## ZnFe4GaO8 (R3m, rhombohedral)
r2SCAN+U results
shear modulus: 73 GPa
Young's modulus: 194 GPa

## Mn4GeSe2 (P-3m1, trigonal)
r²SCAN results
energy of formation: -0.57 eV/atom

## BaCaPd2O5 (Aem2)
r²SCAN results
net moment: 0.00 μB/atom

## ScGaTe2Se (Pnma, orthorhombic)
r2SCAN+rVV10 results
energy of formation: -1.07 eV/atom